Calculated properties

Formula & Space group & Case & Theory & Computed band gap [eV] & observed \\
\hline
intermetallic SrRhZn & P4/nmm, No. 129 & - & TM & 0.00 & - \\
intermetallic Pt2Pd (110) surface & I4/mmm, No. 139 & film thickness 7.8 Å & DFT (LDA) & 0.00 & - \\
intermetallic Au8Al & C2/m, No. 12 & - & HISS & 0.00 & - \\
intermetallic ZrRuIn & - & thin film exposing the (010) face, thickness ≈ 12 Å, indexed as {001} in the underlying tetragonal cell, Cd substituted for the outermost In & TASK & 0.00 & - \\
titanium aluminum vanadium carbide (TiAlV2C4) & C2/m, No. 12 & - & HSEsol & 0.00 & - \\
gallium aluminum nitride (GaAl4N5) & Immm, No. 71 & (001) slab, film thickness 21.7 Å & LAK & 1.71 & - \\
Ti2Co & I4/mcm & (100) surface, 11.6 Å film & hybrid DFT (HSE06) & 0.00 & bulk Ti2Co (Fd-3m): band gap 0 eV (a metal, no gap) \\
Ni4AuSn & C2/m & - & DFT (r2SCAN) & 0.00 & - \\
Fe3Si & P63/mmc & (0001) surface, 8.1 Å film & vdW-DF-C09 & 0.00 & bulk Fe3Si (Fm-3m): band gap 0 eV (metallic, no gap) \\
PSe2Y3 & P-3m1, No. 164 & - & DFT-PBEsol & 0.00 & - \\
AuSb2S2 & P21/m & - & HISS & 0.00 & - \\
TiVW & P4/nmm & (100) surface, 6.2 Å film & DFT (LDA) & 0.00 & - \\